amorphous Al$_{2}$O$_{3}$ surface at a coverage of 7.2 OH per nm², surface Al atom (bonded to 5 O, and to O of the adsorbate; 2.0 Å below the adsorbate-free surface's top heavy atom) beside intact adsorbed MeOH, adsorption density 0.90 nm⁻²
functional: PBEsol ΔSCF on r²SCAN+rVV10 geometries
remark: one small patch, and a learned potential made the glass; the surface is metastable, as it has a lower form; its calibration, in a metal, may not carry over
aluminum 2p3/2 ionisation energy referred to the adsorbate-free surface's vacuum level after calibration against a single measured line: 79.66 eV